Calculated properties

| crystal | symmetry | system | functional | work function [eV] |
|---|---|---|---|---|
| antiperovskite CEr₃Tl (210) surface | - | - | r2SCAN | 3.08 |
| orthorhombic In₂MgSr (130) surface | Cmcm | - | r2SCAN+rVV10 | 3.32 |
| ScNb4C4 | I4/m | (310) surface | r2SCAN | 3.62 |
| orthorhombic SbSc₂Se (012) surface | Pmmn | - | r2SCAN | 3.07 |